{"compound": "orthorhombic FeCeH₅", "space_group": "Immm", "method": "DFT-r2SCAN", "total magnetic moment per atom [μB per atom]": 0.05}
{"compound": "cubic GdNaFr₂Br₆", "space_group": "Fm-3m", "method": "r2SCAN+rVV10", "total magnetic moment per atom [μB per atom]": 0.70}
{"compound": "CaMn2Si4O12", "space_group": "P1", "method": "r2SCAN+U", "total magnetic moment per atom [μB per atom]": 0.00}
{"compound": "AcAlPuO6", "space_group": "P312", "method": "r2SCAN+U", "total magnetic moment per atom [μB per atom]": 0.22}
{"compound": "Ti12AuIn3", "space_group": "P4/mmm", "method": "DFT-r2SCAN", "total magnetic moment per atom [μB per atom]": 1.09}
{"compound": "monoclinic NpLiNa₂Cl₈", "space_group": "P2/m", "method": "r2SCAN+U", "total magnetic moment per atom [μB per atom]": 0.17}
{"compound": "WFeIr6", "space_group": "P4/mmm", "method": "DFT-r2SCAN", "total magnetic moment per atom [μB per atom]": 0.00}
{"compound": "rhombohedral IrCo₂Sc₄", "space_group": "R-3m", "method": "DFT-r2SCAN", "total magnetic moment per atom [μB per atom]": 0.00}
{"compound": "tetragonal Zn₃MnZr₄", "space_group": "P4/mmm", "method": "DFT-r2SCAN", "total magnetic moment per atom [μB per atom]": 0.22}
{"compound": "triclinic C₈H₂₄Cl₂CuN₄O₈", "space_group": "P-1", "method": "r2SCAN+rVV10", "total magnetic moment per atom [μB per atom]": 0.02}
{"compound": "Tl2MnScO6", "space_group": "P1", "method": "DFT-r2SCAN", "total magnetic moment per atom [μB per atom]": 0.00}
{"compound": "monoclinic UCaK₂Se₄", "space_group": "P2/m", "method": "r2SCAN+rVV10", "total magnetic moment per atom [μB per atom]": 0.25}
{"compound": "orthorhombic Cr₅Hf₆Si₇", "space_group": "Pnma", "method": "DFT-r2SCAN", "total magnetic moment per atom [μB per atom]": 0.00}
{"compound": "ScPaVO6", "space_group": "C2", "method": "DFT-r2SCAN", "total magnetic moment per atom [μB per atom]": 0.11}
{"compound": "triclinic Ce₃BO₃S₃", "space_group": "P-1", "method": "DFT-r2SCAN", "total magnetic moment per atom [μB per atom]": 0.30}
{"compound": "Sr6Ir(CN2)2N3", "space_group": "P21212", "method": "DFT-r2SCAN", "total magnetic moment per atom [μB per atom]": 0.00}
{"compound": "monoclinic CoNiLa₂O₆", "space_group": "P2₁/c", "method": "r2SCAN+U", "total magnetic moment per atom [μB per atom]": 0.30}
{"compound": "hexagonal GaMn₄MgC₂", "space_group": "P-6m2", "method": "DFT-r2SCAN", "total magnetic moment per atom [μB per atom]": 0.00}
{"compound": "hexagonal AlMn₂TiC₂", "space_group": "P6₃/mmc", "method": "DFT-r2SCAN", "total magnetic moment per atom [μB per atom]": 0.00}
{"compound": "rhombohedral Cr₃MnNa₄Se₈", "space_group": "R-3m", "method": "DFT-r2SCAN", "total magnetic moment per atom [μB per atom]": 0.81}
{"compound": "tetragonal Mg₃Sc", "space_group": "P4/mmm", "method": "DFT-r2SCAN", "total magnetic moment per atom [μB per atom]": 0.16}
{"compound": "orthorhombic Au₅Pd₆Cr", "space_group": "Immm", "method": "DFT-r2SCAN", "total magnetic moment per atom [μB per atom]": 0.00}
{"compound": "orthorhombic β-sodium vanadium oxyphosphate", "method": "r2SCAN+U", "total magnetic moment per atom [μB per atom]": 0.00}
{"compound": "monoclinic MnNa₂Sb₂S₆", "space_group": "C2/m", "method": "DFT-r2SCAN", "total magnetic moment per atom [μB per atom]": 0.31}